Computed values

## Zr8C4O3 [C2/m], neutral C vacancy (site 1 of 3), 30-atom cell, from the pure elements
GAM results
remark: doubtful: it includes the strain energy of another functional's geometry
E_f: 1.6 eV

## Ga₂S₂Te [I4₁md]
DFT-LDA results
theoretical largest eigenvalue gap in the neighborhood of the Fermi level: 1.860 eV
theoretical E_LUMO − E_HOMO: 1.860 eV

## Ta₂Nb₇ [C2/m]
SOGGA11 results
D(E) averaged from about 0.4 eV below to about 0.4 eV above E_F: 1.413 states/eV per atom

## (001)-oriented YPo surface [Fm3̄m], 12.5 Å thick
PET-MAD-S 1.6 (machine-learned potential) results
surface energy: 0.0 J m⁻²

## GaAl₃N₄ [I4̄2m], neutral Al antisite on the Ga site (Al(Ga)), relative to the pure elements, supercell of 40 atoms
DFT (PBEsol) results
E_f: -1.7 eV

## Bi2CuO4 [P4/ncc], Pt substituting for Bi, 1 in 8
DFT (PBEsol) results
remark: not the ground state
maximum local spin moment: 0.474 μ_B

## Pb₅SnS₅Te [Cm], neutral native Pb interstitial (Pbᵢ), calculated in a cell of 36 atoms
mTASK results
theoretical largest eigenvalue gap in the neighborhood of the Fermi level: 0.809 eV
theoretical E_LUMO − E_HOMO: 0.526 eV

## Au₃Ag₂In₄ [P3m1], neutral In antisite on the Au site (In(Au)) (next to 4 Ag and 4 In), calculated in a cell of 36 atoms
optB88-vdW results
D(E) averaged from about 0.4 eV below to about 0.4 eV above E_F: 0.344 states/eV per atom

## (112̄0)-oriented YHf₂N₃ surface [P3̄m1], 8.1 Å thick
DFT (r2SCAN) results
surface energy: 2.6 J m⁻²

## Ca₂YAgSe₄ [P2/m]
DFT (r2SCAN) results
V/N: 25 Å^3/atom

## A15 Mo₃Pt [Pm3̄n], Al dopant on a Pt site (Al(Pt)), 1-in-8 replacement
DFT (PBEsol) results
substitution energy: -0.4 eV

## Ca₂Ag₄ZnAl₃ [P4̄m2], neutral Ag-site vacancy (V(Ag)) (site 3 of 3), relative to the pure elements, supercell of 30 atoms
SevenNet-l3i5 (machine-learned potential) results
E_f: 0.9 eV

## TiMo2S6 [Cm]
r2SCAN+D3(BJ) results
formation enthalpy: -1.1 eV/atom

## (010)-oriented MgCdSSe surface [Pm], 10.4 Å thick
DFT (r2SCAN) results
IP: 6.3 eV

## (001)-oriented VPd₂NiGe₂ surface [P2₁/m], 14.4 Å thick
DFT (PBEsol) results
D(E) averaged from about 0.2 eV below to about 0.2 eV above E_F: 0.640 states/eV per atom
near-E_F spin polarization: 22.14 %
maximum local spin moment: 1.727 μ_B

## Np₂TaRh₉ [P3̄m1]
DFT (r2SCAN) results
net magnetization: 0.4 Bohr magnetons per atom

## SrPbScBiO₆ [R3]
DFT (PBEsol) results
formation enthalpy: -2.1 eV/atom

## ZnGa2O4 [I41/amd], Ag substituting for Ga, 1 in 8
DFT (PBEsol) results
remark: doubtful: the moment doesn't fit the electron count, so bands are partly filled on this k-mesh
cell spin magnetic moment: 1.833 μ_B
maximum local spin moment: 0.645 μ_B

## (100)-oriented Ba₂CuO₃ surface [Immm], 7.5 Å thick
DFT (PBEsol) results
workfunction: 1.9 eV

## Sr₂Ca₂Bi₂S [I4/mmm]
DFT (PBEsol) results
V/N: 33 Å^3/atom

## MgZn2-type ScTc₂
GAM results
remark: doubtful: it includes the strain energy of another functional's geometry
formation enthalpy: -0.1 eV/atom

## RuIn₃ [Pnma]
HISS results
D(E) averaged from about 0.4 eV below to about 0.4 eV above E_F: 0.249 states/eV per atom

## PdAuBi₆ [R3̄], neutral Au antisite on the Pd site (Au(Pd)), relative to the pure elements, supercell of 32 atoms
DFT (r2SCAN) results
E_f: 0.6 eV

## ScTi2Ru3 [P4/mmm], (101) surface, 11.7 Å film
hybrid DFT (HSE06) results
workfunction: 3.6 eV

## (100)-oriented LaRhNiSnAs surface [P4/nmm], 4.3 Å thick
PET-OMat-S (machine-learned potential) results
surface energy: 0.8 J m⁻²

## HfCoSi [Pnma], Al dopant on a Co site (Al(Co)), 25% Al substitution
hybrid DFT (HSE06) results
D(E) averaged from about 0.4 eV below to about 0.4 eV above E_F: 0.265 states/eV per atom

## Hf₂InN [R3̄m], C dopant on a N site (C(N)), 1-in-7 replacement
DFT (r2SCAN) results
D(E) averaged from about 0.4 eV below to about 0.4 eV above E_F: 0.354 states/eV per atom

## Zr₂TaSiC₄ [P3m1], P dopant on a Si site (P(Si)), 1-in-4 replacement
DFT (r2SCAN) results
substitution energy: 1.5 eV

## NbMoAlC [P6₃mc], neutral Al-site vacancy (V(Al)), calculated in a cell of 32 atoms
DFT (PBEsol) results
D(E) averaged from about 0.4 eV below to about 0.4 eV above E_F: 0.452 states/eV per atom

## Ca₂AlSi [Amm2]
DFT (r2SCAN) results
V/N: 26 Å^3/atom

## (001)-oriented LuSn₂ surface [Cmcm], 6.4 Å thick
DFT (r2SCAN) results
⟨d_NN⟩: 3.047 angstrom
z_max − z_min of the slab's atomic positions: 4.541 angstrom
min. internuclear distance: 2.954 angstrom

## (101̄0)-oriented Pb₂CdSe₃ surface [P3̄m1], 3.6 Å thick
vdW-DF-C09 results
remark: doubtful: it includes the strain energy of another functional's geometry
surface energy: 0.6 J m⁻²